(010)-oriented ordered Cd₀.₅Hg₀.₅S surface [Pmc2₁], d_slab = 21.5 Å by GGA-PBEsol -> E_vac − E_VBM 5.80 eV